orthorhombic Ca3Ti2O7(100) with a cubic Pt(100) overlayer | r2SCAN+rVV10 with HSE06 band edges (remark: this method failed a lab check: a barrier's change between two metals on one substrate) | n-type SBH: 0.83 eV | p-type SBH: 3.20 eV